DFT results

With PET-OMat-S (machine-learned potential), we obtain for Co2NiSn2S2 in C2/m a shear modulus (VRH average) of 46.19 GPa, a VRH-averaged elastic modulus E of 118.6 GPa, a highest Γ-point phonon frequency of the simulation cell of 395.6 cm⁻¹, a mixing energy relative to Ni3Sn2S2 and Co3Sn2S2 in the R-3m structure of 17.02 meV atom⁻¹, a ν (Hill average) of 0.284 and a v_L (polycrystal) of 4.649 km/s.

With r²SCAN+D3(BJ), we obtain for a 2D slab of magnesium dichloride in Pmma (3-layer-thick film) a cleavage energy of 0.21 J/m2.